According to r2SCAN+rVV10, the 119Sn Mössbauer spectrum of La8SnSb5 (space group I-4) has an isomer shift against CaSnO3 or SnO2 (Sn) of 1.90 mm/s, a quadrupole splitting (Sn) of -0.32 mm/s, a field gradient Vzz (Sn) of 3.88 ×10²¹ V/m² and a field gradient's asymmetry (Sn) of 0.00.

At the r2SCAN level, the 119Sn Mössbauer effect in Ta-Fe-Ni-Sn compound Ta₂FeNiSn₂ (space group I4̄2d, tetragonal) shows an isomer shift against CaSnO3 or SnO2 (Sn) of 1.37 mm/s, a quadrupole splitting (Sn) of 0.26 mm/s, a field gradient Vzz (Sn) of -2.76 ×10²¹ V/m² and a field gradient's asymmetry (Sn) of 0.90.

At the r2SCAN level, the 119Sn Mössbauer spectrum of MgPdSn2 (space group P21/m) shows an isomer shift against CaSnO3 or SnO2 (Sn) of 2.17 mm/s, a quadrupole splitting (Sn) of -0.60 mm/s, a field gradient Vzz (Sn) of 7.15 ×10²¹ V/m² and a field gradient's asymmetry (Sn) of 0.25.

According to r2SCAN+rVV10, the 119Sn Mössbauer effect in silver cadmium tin telluride (Ag₂CdSnTe₄) (space group I4̄2m, tetragonal) has an isomer shift against CaSnO3 or SnO2 (Sn) of 1.94 mm/s, a quadrupole splitting (Sn) of -0.04 mm/s, a field gradient Vzz (Sn) of 0.53 ×10²¹ V/m² and a field gradient's asymmetry (Sn) of 0.00.

According to r2SCAN, the 119Sn Mössbauer effect in magnesium rhodium tin oxide (MgRh₂SnO₆) (space group R3, rhombohedral) has an isomer shift against CaSnO3 or SnO2 (Sn) of 0.42 mm/s, a quadrupole splitting (Sn) of -0.43 mm/s, a field gradient Vzz (Sn) of 5.22 ×10²¹ V/m² and a field gradient's asymmetry (Sn) of 0.00.

At the r2SCAN level, the 119Sn Mössbauer spectrum of Ag3Sn2Ge3P6 (space group I-43m) shows an isomer shift against CaSnO3 or SnO2 (Sn) of 2.50 mm/s, a quadrupole splitting (Sn) of 1.09 mm/s, a field gradient Vzz (Sn) of -13.2 ×10²¹ V/m² and a field gradient's asymmetry (Sn) of 0.00.

According to r2SCAN+rVV10, the 119Sn Mössbauer effect in nickel tin telluride (Ni₂SnTe₃) (space group P3̄m1, trigonal) has an isomer shift against CaSnO3 or SnO2 (Sn) of 2.78 mm/s, a quadrupole splitting (Sn) of -0.35 mm/s, a field gradient Vzz (Sn) of 4.23 ×10²¹ V/m² and a field gradient's asymmetry (Sn) of 0.00.

At the r2SCAN+rVV10 level, the 119Sn Mössbauer effect in barium zinc tin nitride (Ba₂ZnSnN) (space group P2₁/m, monoclinic) shows an isomer shift against CaSnO3 or SnO2 (Sn) of 2.10 mm/s, a quadrupole splitting (Sn) of -2.02 mm/s, a field gradient Vzz (Sn) of 23.4 ×10²¹ V/m² and a field gradient's asymmetry (Sn) of 0.52.

At the r2SCAN level, the 119Sn Mössbauer effect in Ni-Ga-Sn compound Ni₉GaSn₂ (space group P4/mmm, tetragonal) shows an isomer shift against CaSnO3 or SnO2 (Sn) of 1.41 mm/s, a quadrupole splitting (Sn) of -0.11 mm/s, a field gradient Vzz (Sn) of 1.31 ×10²¹ V/m² and a field gradient's asymmetry (Sn) of 0.00.

At the r2SCAN level, the 119Sn Mössbauer spectrum of InPuSnCl6 (space group P42nm) shows an isomer shift against CaSnO3 or SnO2 (Sn) of 4.37 mm/s, a quadrupole splitting (Sn) of 0.18 mm/s, a field gradient Vzz (Sn) of -2.10 ×10²¹ V/m² and a field gradient's asymmetry (Sn) of 0.58.

According to r2SCAN, the 119Sn Mössbauer effect in vanadium aluminum tin antimonide (V₁₂AlSn₂Sb) (space group Pmmm, orthorhombic) has an isomer shift against CaSnO3 or SnO2 (Sn) of 1.44 mm/s, a quadrupole splitting (Sn) of -0.05 mm/s, a field gradient Vzz (Sn) of 0.55 ×10²¹ V/m² and a field gradient's asymmetry (Sn) of 0.32.

At the r2SCAN level, the 119Sn Mössbauer effect in Ag-Au-Sn compound Ag₇Au₃Sn (space group P3m1, trigonal) shows an isomer shift against CaSnO3 or SnO2 (Sn) of 1.90 mm/s, a quadrupole splitting (Sn) of -0.32 mm/s, a field gradient Vzz (Sn) of 3.89 ×10²¹ V/m² and a field gradient's asymmetry (Sn) of 0.00.

According to r2SCAN+rVV10, the 119Sn Mössbauer spectrum of Tl2SnAs2O6 (space group P-3m1) has an isomer shift against CaSnO3 or SnO2 (Sn) of 0.14 mm/s, a quadrupole splitting (Sn) of -0.13 mm/s, a field gradient Vzz (Sn) of 1.52 ×10²¹ V/m² and a field gradient's asymmetry (Sn) of 0.00.

According to r2SCAN, the 119Sn Mössbauer effect in Ni-Zn-Sn compound NiZnSn (space group F4̄3m, cubic) has an isomer shift against CaSnO3 or SnO2 (Sn) of 1.76 mm/s and a quadrupole splitting (Sn) of 0.00 mm/s.

According to r2SCAN, the 119Sn Mössbauer effect in Y-Au-Sn compound YAu₄Sn₂ (space group R3̄m, rhombohedral) has an isomer shift against CaSnO3 or SnO2 (Sn) of 1.80 mm/s and a quadrupole splitting (Sn) of 0.04 mm/s.

At the r2SCAN level, the 119Sn Mössbauer effect in Pd-Al-Sn compound Pd₂AlSn (space group P4/mmm, tetragonal) shows an isomer shift against CaSnO3 or SnO2 (Sn) of 2.08 mm/s, a quadrupole splitting (Sn) of 0.49 mm/s, a field gradient Vzz (Sn) of -5.92 ×10²¹ V/m² and a field gradient's asymmetry (Sn) of 0.00.

According to r2SCAN, the 119Sn Mössbauer spectrum of Y2Al2Sn (space group Cmmm) has an isomer shift against CaSnO3 or SnO2 (Sn) of 1.89 mm/s, a quadrupole splitting (Sn) of 1.44 mm/s, a field gradient Vzz (Sn) of -17.3 ×10²¹ V/m² and a field gradient's asymmetry (Sn) of 0.17.

At the r2SCAN level, the 119Sn Mössbauer spectrum of Y2TiSnO7 (space group Imma) shows an isomer shift against CaSnO3 or SnO2 (Sn) of 0.12 mm/s, a quadrupole splitting (Sn) of -0.79 mm/s, a field gradient Vzz (Sn) of 9.50 ×10²¹ V/m² and a field gradient's asymmetry (Sn) of 0.08.

At the r2SCAN level, the 119Sn Mössbauer effect in Mg-Rh-Sn compound Mg₃Rh₄Sn₄ (space group Immm, orthorhombic) shows an isomer shift against CaSnO3 or SnO2 (Sn) of 1.87 mm/s, a quadrupole splitting (Sn) of 1.63 mm/s, a field gradient Vzz (Sn) of -19.1 ×10²¹ V/m² and a field gradient's asymmetry (Sn) of 0.45.

According to r2SCAN, the 119Sn Mössbauer effect in Co-Sn compound CoSn (space group Pnma, orthorhombic) has an isomer shift against CaSnO3 or SnO2 (Sn) of 1.80 mm/s, a quadrupole splitting (Sn) of 0.83 mm/s, a field gradient Vzz (Sn) of -9.56 ×10²¹ V/m² and a field gradient's asymmetry (Sn) of 0.51.

According to r2SCAN, the 119Sn Mössbauer effect in Sc-Ru-Sn compound ScRuSn (space group Cmcm, orthorhombic) has an isomer shift against CaSnO3 or SnO2 (Sn) of 1.69 mm/s, a quadrupole splitting (Sn) of 0.65 mm/s, a field gradient Vzz (Sn) of -7.73 ×10²¹ V/m² and a field gradient's asymmetry (Sn) of 0.32.

According to r2SCAN, the 119Sn Mössbauer effect in nickel tin germanide (Ni₁₅SnGe₄) (space group P4/mmm, tetragonal) has an isomer shift against CaSnO3 or SnO2 (Sn) of 1.42 mm/s, a quadrupole splitting (Sn) of -0.18 mm/s, a field gradient Vzz (Sn) of 2.19 ×10²¹ V/m² and a field gradient's asymmetry (Sn) of 0.00.

At the r2SCAN level, the 119Sn Mössbauer effect in europium stannate pyrochlore shows an isomer shift against CaSnO3 or SnO2 (Sn) of 0.12 mm/s, a quadrupole splitting (Sn) of -0.68 mm/s, a field gradient Vzz (Sn) of 8.22 ×10²¹ V/m² and a field gradient's asymmetry (Sn) of 0.00.

According to r2SCAN, the 119Sn Mössbauer effect in Pd-Ga-Sn compound Pd₉Ga₂Sn (space group P4/mmm, tetragonal) has an isomer shift against CaSnO3 or SnO2 (Sn) of 1.66 mm/s, a quadrupole splitting (Sn) of -0.05 mm/s, a field gradient Vzz (Sn) of 0.62 ×10²¹ V/m² and a field gradient's asymmetry (Sn) of 0.00.